crystal	space group	system	functional	result
Cl₃I₃La₂	Cm, #8	-	r2SCAN	magnetization M 0.00 μB per atom
MgHgCd2S4	I-42m	(101) surface	r2SCAN+rVV10	surface energy γ 0.72 J/m2
MgNSc₃	Pm3̄m, #221	-	r2SCAN	mass per unit volume 3.13 g/cm³; formation energy with respect to competing phases -4 meV atom⁻¹; cohesive energy 4.62 eV/atom; DOS at the Fermi level 0.77 per eV per atom
GeSi₇	I4̄3m, #217	-	HSE06	computed minimum direct band gap 1.24 eV